First-principles data

SiSn [P3m1], -1.5% biaxial strain in the (0001) plane, other dimensions held / SevenNet-l3i5 (machine-learned potential) / elastic strain energy: 4.315 meV atom⁻¹ / avg. in-plane stress (+ = tension): -1.708 GPa
LaYAl2O6 [I-42m, no. 121], -0.5% uniaxial strain along [001] / PBEsol / elastic strain energy: 0.274 meV atom⁻¹ / longitudinal stress in uniaxial tension (+) or compression (−): -1.538 GPa
HgZn2SeTe2 [P3m1], +4.5% biaxial strain in the (10-10) plane, other dimensions held / Stillinger-Weber (force field) / elastic strain energy: 42.09 meV atom⁻¹ / avg. in-plane stress (+ = tension): 4.980 GPa
perovskite-type RbNbO3 [Amm2, no. 38], -4.5% biaxial strain in the (001) plane / PBEsol / elastic strain energy: 60.78 meV atom⁻¹ / avg. in-plane stress (+ = tension): -16.40 GPa
Y2Sc3N5 [C2/m, no. 12], +1.5% biaxial strain in the (001) plane, other dimensions held / PBE / elastic strain energy: 7.114 meV atom⁻¹ / avg. in-plane stress (+ = tension): 6.205 GPa
Cd4S3Se [P3m1, no. 156], -1.5% biaxial strain in the (0001) plane / PET-OMat-S (machine-learned potential) / elastic strain energy: 3.271 meV atom⁻¹ / avg. in-plane stress (+ = tension): -1.303 GPa
K3NbO8 [I-42m, no. 121], +2.4% biaxial strain in the (100) plane / MACE-MPA-0 (machine-learned potential) / elastic strain energy: 3.192 meV atom⁻¹ / avg. in-plane stress (+ = tension): 1.271 GPa
Sr2HfZrN4 [C2/m, no. 12], +4.5% uniaxial strain along [100], other dimensions held / PET-OMat-S (machine-learned potential) / elastic strain energy: 27.44 meV atom⁻¹ / longitudinal stress in uniaxial tension (+) or compression (−): 13.00 GPa
InGaN2 [P-4m2], +3% uniaxial strain along [110] / PBEsol / elastic strain energy: 4.547 meV atom⁻¹ / longitudinal stress in uniaxial tension (+) or compression (−): 3.784 GPa
α-Sn2P2O7 [P21/c], -0.5% biaxial strain in the (001) plane / MACE-MPA-0 (machine-learned potential) / elastic strain energy: 0.162 meV atom⁻¹ / avg. in-plane stress (+ = tension): -0.318 GPa
beta-PdH, +1.6% biaxial strain in the (001) plane / MACE-MPA-0 (machine-learned potential) / elastic strain energy: 0.736 meV atom⁻¹ / avg. in-plane stress (+ = tension): 0.792 GPa
Hf3W3Zr2C4 [P3m1, no. 156], +1.2% biaxial strain in the (0001) plane / PET-MAD-S 1.6 (machine-learned potential) / elastic strain energy: 4.791 meV atom⁻¹ / avg. in-plane stress (+ = tension): 4.273 GPa